DFT results

SnSrSe2 [P4/mmm, no. 123]; RPA@r2SCAN; formation energy from the elements -1.38 eV atom⁻¹
In2Au5 [Cccm, no. 66]; DFT (PBEsol); formation energy from the elements -0.14 eV atom⁻¹
Bi2ScHf3As2 [P3m1, no. 156]; r2SCAN meta-GGA; formation energy from the elements -0.85 eV atom⁻¹
Li2HPS4 [P1]; MACE-MPA-0 (machine-learned potential); formation energy from the elements -0.67 eV atom⁻¹
CdMgSe2 [P4/mmm, no. 123]; DFT (PBEsol); formation energy from the elements -0.85 eV atom⁻¹
Al6Ru5Pt [Cmmm, no. 65]; r2SCAN meta-GGA; formation energy from the elements -0.85 eV atom⁻¹
Zn3MgSr4 [I41/amd, no. 141]; AM05 (remark: doubtful: it includes the strain energy of another functional's geometry); formation energy from the elements -0.01 eV atom⁻¹
Sn3Sb [I-42d, no. 122]; r2SCAN+rVV10 (remark: doubtful: it includes the strain energy of another functional's geometry); formation energy from the elements 0.07 eV atom⁻¹
Ni5Co2Fe3 [P3m1, no. 156]; DFT (PBEsol); formation energy from the elements 0.03 eV atom⁻¹
Sn6NiCo [R-3, no. 148]; SevenNet-0 (machine-learned potential); formation energy from the elements -0.08 eV atom⁻¹
Ga2Mn6C [Fm-3m, no. 225]; PET-OMat-S (machine-learned potential); formation energy from the elements -0.14 eV atom⁻¹
Zn2Rh3Sb [P-3m1, no. 164]; LAK (remark: doubtful: it includes the strain energy of another functional's geometry); formation energy from the elements -0.45 eV atom⁻¹
MoWSTe3 [P3m1, no. 156]; HSE06 hybrid DFT (remark: doubtful: it includes the strain energy of another functional's geometry); formation energy from the elements -0.33 eV atom⁻¹
BaSrMg2Ag2 [Cmcm]; PET-MAD-S 1.6 (machine-learned potential); formation energy from the elements -0.22 eV atom⁻¹
NbMnFe [Imma]; DFT (PBEsol); formation energy from the elements -0.20 eV atom⁻¹
layered perovskite MoSr2O4 [I4/mmm, no. 139]; r2SCAN meta-GGA; formation energy from the elements -2.76 eV atom⁻¹
AgPd2Cr [P4/mmm, no. 123]; HSE06 hybrid DFT (remark: doubtful: it includes the strain energy of another functional's geometry); formation energy from the elements -0.16 eV atom⁻¹
NiPtZr2 [P21/m, no. 11]; PET-OMat-S (machine-learned potential); formation energy from the elements -0.79 eV atom⁻¹
Al2Ca3O6 [I4/mmm, no. 139]; MACE-MPA-0+D3(BJ) (machine-learned potential); formation energy from the elements -3.23 eV atom⁻¹ [observed: Al2Ca3O6 (Pa-3): formation enthalpy -3.38 eV/atom (298 K)]
MgCd3S3Te [Amm2, no. 38]; r2SCAN meta-GGA; formation energy from the elements -0.77 eV atom⁻¹
RuPtP [F-43m]; LAK (remark: doubtful: it includes the strain energy of another functional's geometry); formation energy from the elements -0.55 eV atom⁻¹
V2LiNaS4 [P-3m1, no. 164]; r2SCAN+D3(BJ); formation energy from the elements -1.37 eV atom⁻¹
C18H10Cl2Sb2O4 [P21/c, no. 14]; optB86b-vdW (remark: doubtful: it includes the strain energy of another functional's geometry); formation energy from the elements -0.11 eV atom⁻¹
Ga2Tl2SeTe3 [Fmm2, no. 42]; DFT-LDA (remark: doubtful: it includes the strain energy of another functional's geometry); formation energy from the elements -0.37 eV atom⁻¹
AlCr4Mn [F-43m, no. 216]; r2SCAN meta-GGA; formation energy from the elements 0.28 eV atom⁻¹
Ti3SSe2Te3 [P3m1]; PET-OMat-S (machine-learned potential) (remark: doubtful: it includes the strain energy of another functional's geometry); formation energy from the elements -0.93 eV atom⁻¹
ZnTiMg [P4/nmm, no. 129]; DFT (PBEsol); formation energy from the elements -0.10 eV atom⁻¹
CdCoOS [P4/nmm]; HSE06 hybrid DFT (remark: doubtful: it includes the strain energy of another functional's geometry); formation energy from the elements -0.86 eV atom⁻¹
TiInCu2NaSe4 [P-42m, no. 111]; PET-OMat-S (machine-learned potential); formation energy from the elements -0.66 eV atom⁻¹
Al2In3AsSb4 [Imm2, no. 44]; DFT (PBEsol); formation energy from the elements -0.11 eV atom⁻¹
Sn2HfF8 [C2/m]; SCAN+rVV10 (remark: doubtful: it relaxed to a cell whose proportions differ from the given one's by over 8%); formation energy from the elements -3.16 eV atom⁻¹
VBSbO [P4/nmm, no. 129]; MS2 (remark: doubtful: it includes the strain energy of another functional's geometry); formation energy from the elements -0.36 eV atom⁻¹